breaking of the In-N bond in a cluster model of InN, In(OH)2(H2O)-NHIn(OH)2(H2O), on reaction with HF in the aqueous phase, 3 added explicit waters, c(etchant) = 1 mol/L, via initial addition of the new group to the metal; r²SCAN-D4/SMD//B3LYP-D4 (remark: this method missed its lab check; the metal has fewer neighbors than in many solids, so may react far more easily than its film; the metal may hold too few waters; ωB97M-V's barriers on metals are below measured ones; forms with a further bridge, which can be much lower, were left out); Gibbs energy barrier at 25 °C (largest rise from the reactants or any minimum reached first) 53.4 kJ/mol; log10 of the Eyring rate per bond in s⁻¹ (25 °C, 1 mol/L of etchant) 3.4
hydrolytic cleavage of the silicon–oxygen bond of the SiO2 model compound SiF3-OSiH3 by H2O in an aqueous medium, pure water, 2 explicit water molecules added, via the associative pathway; r²SCAN-D4/SMD//B3LYP-D4 (remark: this method missed its lab check); Gibbs energy barrier at 25 °C (largest rise from the reactants or any minimum reached first) 27.4 kJ/mol; log10 of the Eyring rate per bond in s⁻¹ (25 °C, in pure water) 8.0
the aqueous cleavage of the Si-N bond of SiF2-NH in the ring SiF2NH(SiH2NH)3 (a cluster model of silicon nitride) by OH⁻, 3 further explicit waters, etchant at 1 mol/L, associative path; LC-ωPBE-D3(BJ)/SMD//B3LYP-D4 (remark: this method missed its lab check; ωB97M-V's Si-N barriers are far below those from measured etch rates); Gibbs energy barrier at 25 °C (largest rise from the reactants or any minimum reached first) 58.4 kJ/mol; log10 of the Eyring rate per bond in s⁻¹ (25 °C, 1 mol/L of etchant) 2.6
the aqueous oxidation of the Cd-S bond of Cd(OH)(H2O)2-SH (a cluster model of CdS) by H2O2, 3 further explicit waters, etchant at 1 mol/L, multistep oxidation; ωB97M-V/C-PCM//B3LYP-D4 (remark: this method missed its lab check; probably too high, as this functional overestimates saddles with a long O-O bond; the metal has fewer neighbors than in many solids, so may react far more easily than its film; the metal may hold too few waters; ωB97M-V's barriers on metals are below measured ones); Gibbs energy barrier at 25 °C (largest rise from the reactants or any minimum reached first) 129.0 kJ/mol; log10 of the Eyring rate per bond in s⁻¹ (25 °C, 1 mol/L of etchant) -9.8
the aqueous cleavage of the Si-N bond of Si(SiH3)3-NHSiH3 (a cluster model of silicon-rich nitride) by H3PO4, 3 further explicit waters, etchant at 1 mol/L, direct path with no adduct; ωB97M-V/C-PCM//B3LYP-D4 (remark: this method missed its lab check; rough, as its top isn't a saddle; ωB97M-V's Si-N barriers are far below those from measured etch rates); Gibbs energy barrier at 25 °C (largest rise from the reactants or any minimum reached first) 74.4 kJ/mol; log10 of the Eyring rate per bond in s⁻¹ (25 °C, 1 mol/L of etchant) -0.2
the aqueous oxidation of the Si-Si bond of SiF3-Si(GeH3)3 (a cluster model of SiGe) by HO2⁻, 3 further explicit waters, etchant at 1 mol/L, multistep oxidation; r²SCAN-D4/SMD//B3LYP-D4 (remark: this method missed its lab check; another path, with a much lower barrier, may be taken instead); Gibbs energy barrier at 25 °C (largest rise from the reactants or any minimum reached first) 27.1 kJ/mol; log10 of the Eyring rate per bond in s⁻¹ (25 °C, 1 mol/L of etchant) 8.0
cleavage by aqueous H3PO4 of the Ti–N bond in a TiF3-NHTi(OH)3 cluster modeling the oxidized surface of titanium nitride, 3 added explicit waters, c(etchant) = 1 mol/L, via initial addition of the new group to the metal; PBE0-D3(BJ)/SMD//B3LYP-D4 (remark: this method missed its lab check; rough, as its top isn't a saddle; the metal has fewer neighbors than in many solids, so may react far more easily than its film; the metal may hold too few waters; ωB97M-V's barriers on metals are below measured ones; forms with a further bridge, which can be much lower, were left out); Gibbs energy barrier at 25 °C (largest rise from the reactants or any minimum reached first) 37.7 kJ/mol; log10 of the Eyring rate per bond in s⁻¹ (25 °C, 1 mol/L of etchant) 6.2
aqueous cleavage of the Ge-Ge bond of Ge(OGeH3)(GeH3)2-GeH3 (a cluster model of germanium under its native oxide) by OH⁻, 1 M etchant, +3 explicit H2O, direct reaction, no adduct formed; ωB97M-V/SMD//B3LYP-D4 (remark: this method missed its lab check; ωB97M-V's barriers for Ge and SiGe are far above those from measured etch rates); Gibbs energy barrier at 25 °C (largest rise from the reactants or any minimum reached first) 82.7 kJ/mol; log10 of the Eyring rate per bond in s⁻¹ (25 °C, 1 mol/L of etchant) -1.7; log10 of the second-order Eyring rate constant per bond in L mol⁻¹ s⁻¹ (25 °C, dilute limit) -1.7